Simulation summary

When Ag3AuSn2Ti2Te8 (space group C2) is calculated with DFT (PBEsol), the cell volume per atom is 32.2 Å^3/atom.
We ran DFT-LDA on monoclinic Zr3Se4Te2 (space group C2/m) and found that its electronic DOS in a window of about ±0.2 eV centered on the Fermi energy is 0.169 states/eV per atom.
We ran r2SCAN meta-GGA on manganese substituting for magnesium (Mn_{Mg}) in tetragonal MgRu2Ge2 (space group I4/mmm) (1-in-5 replacement) and found that its substitutional energy is 0.85 eV.
We ran DFT (PBEsol) on zinc substituting for gallium (Zn_{Ga}) in orthorhombic KGaSb4 (space group Pnma) (1-in-8 replacement) (remark: doubtful) and found that its computed largest energy gap near the Fermi level is 0.259 eV.
When InGaSe2 (space group P4/mmm) is calculated with DFT (PBEsol), the incompressibility is 62 GPa.
When tetragonal La2Ir3NiP4 (space group P-4m2) is calculated with optB88-vdW, the electronic DOS in a window of about ±0.4 eV centered on the Fermi energy is 0.565 states/eV per atom.
We ran rMS-RPBEl on In substituting for Fe in FeZrBr6 (space group C2/m) (1 in 4) and found that its computed largest energy gap near the Fermi level is 1.024 eV and its computed energy gap between occupied and unoccupied states is 0.000 eV.
When Pt substituting for Ru in TaRuCoZn (space group F-43m) (1 in 8) is calculated with DFT (PBEsol), the electronic DOS in a window of about ±0.4 eV centered on the Fermi energy is 0.459 states/eV per atom.
We ran PET-OMat-S (machine-learned potential) on trigonal Ti3Pt2NiSi3 (space group P3m1) (remark: without LO-TO splitting) and found that its ω_max(Γ) is 345 cm⁻¹.
We ran DFT (PBEsol) on magnesium substituting for indium (Mg_{In}) (next to 2 As and 2 P) in monoclinic In5P2As2Sb (space group Cm) (1-in-15 replacement) and found that its substitutional energy is -0.19 eV.
When the neutral nitrogen interstitial (N_{i}) in tetragonal SrIr2Si2 (space group I4/mmm) (25-atom cell, μi = μi(pure element)) is calculated with HSE06 hybrid DFT (remark: doubtful: it includes the strain energy of another functional's geometry), the E_form is -1.47 eV.
We ran HLE17 on a (110) slab of SnAu (around 15 Å in thickness) and found that its workfunction is 4.89 eV.
When monoclinic Nb2AsP (space group C2) is calculated with r2SCAN meta-GGA, the unit-cell parameter a is 4.811 Å, the unit-cell edge length b is 11.61 Å and the unit cell dimension c is 7.597 Å.
When a neutral aluminum-on-gallium antisite defect (Al_{Ga}) (site 4 of 4) in rhombohedral Ga4AlAs4Sb (space group R3m) (cell size N_atoms = 30) is calculated with r2SCAN+rVV10, the computed energy gap between occupied and unoccupied states is 0.169 eV.
We ran vdW-DF2 on a neutral aluminum-on-zinc antisite defect (Al_{Zn}) (9-fold site) in rhombohedral Zn13Al2 (space group R-3m) (Zn-rich environment, 30 atoms per supercell) (remark: doubtful: it includes the strain energy of another functional's geometry) and found that its E_form is -0.72 eV.
We ran B1WC on silicon substituting for tin (Si_{Sn}) in chalcopyrite MgSnSb2 (1-in-10 replacement) and found that its computed largest energy gap near the Fermi level is 1.342 eV and its computed energy gap between occupied and unoccupied states is 1.342 eV.
When tetragonal GaPtAg6 (space group P4/mmm) is calculated with r2SCAN meta-GGA, the cell volume per atom is 16.8 Å^3/atom.
We ran DFT (PBEsol) on palladium substituting for bismuth (Pd_{Bi}) in tetragonal Y2BiO2 (space group I4/mmm) (1-in-5 replacement) and found that its electronic DOS in a window of about ±0.4 eV centered on the Fermi energy is 0.133 states/eV per atom.
When a neutral Sn vacancy (7-fold site) in SrAu3Sn2 (space group P-1) (24-atom cell, from the pure elements) is calculated with r2SCAN meta-GGA, the E_form is 0.91 eV.
We ran HSE06 hybrid DFT on KTeOF3 (space group P21) and found that its computed largest energy gap near the Fermi level is 5.990 eV and its computed energy gap between occupied and unoccupied states is 5.990 eV.
We ran DFT-LDA on bromine substituting for sulfur (Br_{S}) (site 3 of 3) in a sheet of indium(III) sulfide (1-in-12 replacement) (remark: doubtful) and found that its workfunction is 4.68 eV.
When Fe substituting for Mn (site 1 of 2) in BiInMn2O6 (space group R3) (1 in 8) is calculated with DFT (PBEsol) (remark: doubtful: the moment doesn't fit the electron count, so bands are partly filled on this k-mesh), the total spin moment per cell is 31.14 μ_B and the maximum site-projected spin moment is 3.504 μ_B.
We ran optB88-vdW on the neutral oxygen interstitial (O_{i}) in monoclinic InAl5N4P2 (space group Cm) (cell size N_atoms = 36) and found that its electronic DOS in a window of about ±0.4 eV centered on the Fermi energy is 0.083 states/eV per atom.
When Pd substituting for Ir in B2 IrAl (space group Pm-3m) (1 in 16) is calculated with HSE06 hybrid DFT, the substitutional energy is 0.79 eV.
When monoclinic Hf3ZrV4C6N2 (space group Pm) is calculated with HISS+SOC (remark: doubtful: it includes the strain energy of another functional's geometry), the Hf2V2C3N–Zr2V2C3N mixing energy (R-3m endmembers as reference) is 0.328 meV/atom.
We ran HSE06 hybrid DFT on palladium substituting for copper (Pd_{Cu}) in monoclinic SrCuTaS4 (space group P2_1/m) (1-in-4 replacement) and found that its computed largest energy gap near the Fermi level is 1.606 eV, its computed energy gap between occupied and unoccupied states is 1.606 eV, its total spin moment per cell is 1 μ_B and its maximum site-projected spin moment is 0.550 μ_B.
When Mn3Si2 (space group R-3m) is calculated with PET-OMat-S (machine-learned potential), the Hill-averaged shear modulus GH is 81.11 GPa, the Hill Young's modulus EH is 204.3 GPa, the elastic constant C11 is 297.9 GPa, the elastic constant C12 is 124.5 GPa, the elastic constant C13 is 46.63 GPa and the elastic constant C33 is 259.2 GPa.
We ran r2SCAN meta-GGA on a neutral hafnium-site vacancy (V_{Hf}) in rhombohedral HfTiN2 (space group R-3m) (cell size N_atoms = 28) and found that its average outward displacement of the defect's nearest neighbors is 0.072 Å and its displacement d_max of the most displaced host atom is 0.149 Å.
We ran HISS on YCuSe2 (space group P21/c) and found that its computed largest energy gap near the Fermi level is 2.298 eV and its computed energy gap between occupied and unoccupied states is 2.298 eV.
When the (0001) surface of V4Mo (space group R-3m) (13.0 Å film) is calculated with DFT-LDA, the electronic DOS in a window of about ±0.2 eV centered on the Fermi energy is 1.534 states/eV per atom.
We ran r2SCAN meta-GGA on orthorhombic AlIn3N4 (space group Amm2) and found that its average distance from In to its 4 nearest neighbors is 2.154 Å.
When a neutral tellurium-on-cadmium antisite defect (Te_{Cd}) (site 3 of 3) in trigonal Cd5ZnSe5Te (space group P3) (cell size N_atoms = 36) is calculated with r2SCAN meta-GGA, the average outward displacement of the defect's nearest neighbors is 0.200 Å and the displacement d_max of the most displaced host atom is 0.248 Å.